- KBa2Al2F11 [I4/mmm]: DFT (r2SCAN) formation energy -3.94 eV/atom